Simulation summary

K2TiSi3O9 in P63/m, hexagonal; HSE06; high-frequency dielectric constant 2.86; refraction index 1.69; optical birefringence 0.067; sub-bandgap reflectance 0.066; electronic polarizability 18.1 Å³ per formula unit